First-principles data

| formula | system | theory | remark | core-level Mo 3d5/2 binding energy (from the Fermi level, calibrated to one measured line) [eV] | core-level Mo 3d5/2 binding-energy shift (relative to the substrate's own line) [eV] | initial-state part of the Mo 3d5/2 shift (relative to the substrate's own line) [eV] | final-state (screening) part of the Mo 3d5/2 shift (relative to the substrate's own line) [eV] |
|---|---|---|---|---|---|---|---|
| adsorbate-free Mo (110) facet | surface Mo atom (bonded to 10 Mo, and to Ti of the adsorbate; level with the adsorbate-free surface's top heavy atom) beside the adsorbed product of the step TiCl3* → TiCl2* + Cl* (earlier: TiCl4 dissociates at its bond to Cl), 0.89 nm⁻² coverage | r2SCAN ΔSCF on r2SCAN+rVV10 geometries | its lab check passed, but had no case like this; the product may have lower forms | 227.45 | -0.45 | -0.44 | -0.01 |